{"compound": "ordered Hf0.5Zr0.5O2", "space_group": "Cmmm, No. 65", "system": "Ar at an interstitial site", "method": "r²SCAN", "remark": "this charge state isn't settled", "nearest-neighbor Ar-O distance (charge state -2) [Å]": 2.43}